{"formula": "As vacancy near the heterointerface of In0.5Ga0.5As grown pseudomorphically on InP(001)", "case": "0.8 Å into the In0.5Ga0.5As from interface 1, at a site bonded to 1 Ga + 3 In", "xc": "HSE06", "remark": "one site in one model; one charge is only metastable; this method missed its lab check", "ε(+3/+2) − E_VBM, In0.5Ga0.5As [eV]": -0.04, "trap depth below the In0.5Ga0.5As conduction band edge, +3/+2 transition [eV]": 0.55, "ε(+3/+2) − E_VBM, InP [eV]": 0.43, "trap depth below the InP conduction band edge, +3/+2 transition [eV]": 0.89, "ε(+3/+1) − E_VBM, In0.5Ga0.5As [eV]": -0.27, "trap depth below the In0.5Ga0.5As conduction band edge, +3/+1 transition [eV]": 0.78}
{"formula": "regular As-As bond with added H and OH near the interface of Al2O3 on As-terminated In0.5Ga0.5As(001)", "case": "1.2 Å into the In0.5Ga0.5As from interface 1, the upper As-terminated (001) face of In0.5Ga0.5As against Al2O3", "xc": "HSE06", "remark": "one site in one model; a metastable level; a lower structure may be missing; this method missed its lab check", "ε(-1/-2) − E_VBM, In0.5Ga0.5As [eV]": 0.31}